Formula, System, Functional, Remark, Result
bare Ag(111), "ordered monolayer of the amine C18H39N (R-NH2 → RNH2*, R = octadecyl)", r2SCAN+rVV10 on rev-vdW-DF2 geometries, "this kind of calculation missed its lab check; at one density or more, not every molecule is bonded to the surface", "most stable coverage by energy per molecule (among 3.97, 4.63 and 5.56) 5.56 molecules/nm²"
"bare tetragonal SrTiO3(001), SrO-ended", "ordered monolayer of the phosphonic acid C4H11O3P (R-PO(OH)2 → RPO3H* + H*, R = butyl, H* on a surface anion)", rev-vdW-DF2, "this kind of calculation missed its lab check; at one density or more, protons moved, so the layer isn't quite the equation's product; at one density or more, includes a rearrangement of the surface", "most stable coverage by energy per molecule (among 2.2, 3.3 and 4.95) 2.20 molecules/nm²"